rev-vdW-DF2 predicts that a single Rh adatom on Rh(211) with O preadsorbed at 7.5 × 10¹⁴ atoms/cm² (simulation cell of 1.07 nm² in the surface plane) has a shortest bond from adsorbate Rh to surface Rh of 2.56 Å.